DFT results

InGaZnO$_4$ in P2/m, No. 10, Re$_{\mathrm{Ga}}$ defect, Ga and Zn ordered in rows, charge +3, spin 1/2, about Cs symmetry, nucleus: Re with 5 O at 1.79 to 2.08 Å, part of the defect and with the most spin by DFT-HSE06 (remark: transition-metal guests' couplings missed their lab check; the orbital term is left out, and may be large) → axial ¹⁸⁷Re hyperfine coupling b (A∥ = a + 2b) -228 MHz
loss of one H atom from adsorbed (CH3)2NNH2 to the Ru(0001) surface, leaving CH3N(CH2)NH2* and H* by harmonic transition-state theory on RPBE//rev-vdW-DF2 → log10(k$_f$/s⁻¹) at 200 °C 6.5, log10(k$_f$/s⁻¹) at 300 °C 7.6, log10(k$_f$/s⁻¹) at 400 °C 8.3, log10 of the reverse rate constant in s⁻¹ at 300 °C, per site at unit coverages 4.3, log₁₀ of the surface reaction probability per collision from the gas phase at 300 °C -6.6
gas-phase reaction CH3F → CHF + H2 by r2SCAN+rVV10//PBE0-D3(BJ) (remark: not checked against measurements) → 298 K enthalpy of reaction 387.6 kJ mol⁻¹
BH$_3$ on O-precovered Mo(110) (10.7 O/nm²), A = 1.12 nm² by rev-vdW-DF2 (remark: the layer has a lower arrangement that the search missed) → q$_{ads}$ (Bader) -0.52 e, adsorption-induced work function change 0.06 eV, highest harmonic wavenumber of the adsorbate 2413 1/cm
SiHMe3 adsorbed on bare α-quartz SiO2(0001), closed by siloxane bridges, molecular adsorption, coverage 0.70 nm⁻² by ωB97M-V//r2SCAN+rVV10 (remark: not checked against measurements) → ΔE$_{ads}$ (negative means binding) -0.33 eV
otherwise H-terminated Si(001)-(2×1), reaction SiH3* → SiH* + H2(g) (elimination from an adsorbed fragment; the group's H leaves with one of its own H atoms) at the two atoms of one dimer (Si-SiH3 and Si-H), surface supercell of 2.36 nm² by transition-state theory on ωB97M-V//r2SCAN+rVV10 with a CCSD(T) cluster correction (remark: not checked against measurements) → log10 of the rate constant in s⁻¹ at 400 °C -3.0, log10 of the rate constant in s⁻¹ at 600 °C 0.7, log10 of the rate constant in s⁻¹ at 800 °C 3.1, log10 of the rate constant in s⁻¹ at 1000 °C 4.7
substitutional N on the O site in amorphous In-Ga-O (In:Ga = 1:2), O site originally coordinated by two Ga (1.84, 1.88 Å) and one In (2.17 Å), Fermi level at the CBM, referenced to ½N$_2$ and ½O$_2$ by DFT-r2SCAN (remark: a learned potential made the glass; not checked against measurements, and a related check on crystals missed; one site in one model; includes a lasting rearrangement of the glass) → formation energy in charge state +1 5.52 eV
hydroxylated m-HfO$_2$(-111) (2.3 terminal OH nm⁻², 2.3 bridging OH nm⁻²), reaction O-Hf(NEt2)3* + H2O → O-Hf(NEt2)2(OH)* + HNEt2 (co-reactant's ligand exchange; following O-H* + Hf(NEt2)4 → O-Hf(NEt2)3* + HNEt2; the grafted Hf is bonded to two O of the surface), surface supercell of 1.31 nm² by r2SCAN+rVV10 (remark: not checked against measurements; includes a rearrangement after desorption) → energy needed to release the adsorbed product into the gas phase -0.76 eV
Ge dangling bond with two Ge back bonds and one O back bond near the Ge(001)/Al$_2$O$_3$ interface after H addition, 0.8 Å below the upper Al$_2$O$_3$/Ge(001) interface (interface 1), in the Ge by DFT-r2SCAN (remark: one site in one model; shallow levels aren't counted; a lower structure may be missing) → stable defect charge state q from VBM to CBM of Ge 0.00 e
SiCl$_2$OCH$_3$ adsorbate on NbSi$_2$(10-12), Si-terminated by r2SCAN+rVV10//rev-vdW-DF2 (remark: the same calculation in rev-vdW-DF2 missed its lab check) → formation energy w.r.t. CH$_4$(g), H$_2$O(g), SiH$_4$(g), HCl(g) and H$_2$(g) -2.72 eV
single Sb-for-Co substitution 3.0 Å under the mixed Co–Si termination of CoSi(100) by BEEF-vdW on rescaled rev-vdW-DF2 geometries (remark: the same calculation in rev-vdW-DF2 missed its lab check on pure metals; run without spin, though it may be magnetic; metastable, as a structure with a displaced host atom lies over 1 eV lower; reference state: metastable, as a structure with a displaced host atom lies over 1 eV lower) → segregation energy relative to the equivalent site 4.3 Å below the surface (negative if this site is favored) -0.93 eV